First-principles data

gaseous BMe2(dmae) (name: (2-dimethylaminoethoxy)dimethylborane) was studied in ωB97X-D3(BJ), where its Hirshfeld charge on the B atom equals 0.10 e, its least positive Hirshfeld charge on one methyl ligand equals -0.14 e, its most positive Hirshfeld charge on one methyl ligand equals -0.13 e and its Hirshfeld charge on the 2-dimethylaminoethoxo ligand equals 0.16 e.